Computed values

When the (001) surface of MgPd2As in Pnma (5.6 Å film) is calculated with HSE, the calculated band gap E_g is 0.0 eV.

We ran HSE on the (010) facet of monoclinic Ge1 Ni2 V1 in P2_1/m, no. 11 (d_slab = 3.8 Å) and found that its calculated band gap E_g is 0.0 eV.

We ran HSE on the (010) surface of CuGe2P3 in Cc (17.0 Å film) and found that its calculated band gap E_g is 0.3 eV. When bulk CuGe2P3 (phase not stated) is measured, the band gap is 0.9 eV (298 K).

We ran HISS+SOC on rhombohedral Hf1 Pt2 S6 in R-3, no. 148 and found that its calculated band gap E_g is 2.7 eV.